First-principles data

Within DFT-PBE, substitutional aluminum on the zinc site (Al_Zn) in CuZn [R-3m, no. 166] (site fraction 1/16) (remark: doubtful: it includes the strain energy of another functional's geometry) is found to have a substitution energy E_sub of -0.2 eV.
A sheet of ZrSnSeS3 was studied in DFT (LDA), where its average nearest-neighbor distance equals 2.528 Å, its geometric thickness (center to center of the outermost atoms) equals 3.121 Å, its a equals 3.587 Å, its b lattice parameter equals 6.444 Å, its average distance d_avg from Se to the 3 nearest atoms equals 2.709 Å and its average distance d_avg from S to the 3 nearest atoms equals 2.558 Å.
A 2D sheet of SnO was studied in DFT-PBEsol, where its IP equals 5.5 eV.
A neutral silver antisite on the arsenic site (Ag_As) (next to 3 Ag) in Sr2PtAgAs2 [P-6m2, no. 187] (24 atoms/cell) was studied in DFT-PBEsol, where its average displacement of first-nearest-neighbor atoms away from the defect site equals 0.138 Å and its maximum host-atom displacement equals 0.138 Å.